amorphous InGaZnO4, In atom (bonded to 6 O; 2.67 Å from the defect) at interstitial H (charge -1; as a hydroxyl; nearest metals Zn at 2.4 Å, Zn at 2.4 Å, Zn at 2.5 Å, In at 2.7 Å and Ga at 2.8 Å) by HSE06 on r²SCAN geometries (remark: such values missed their lab check, which had only other elements; a learned potential made the glass; metals trap two of the electrons, and in HSE06 such forms are almost never as stable as charge +1; includes a lasting rearrangement of the glass) -> indium-115 quadrupolar coupling C_Q -261 MHz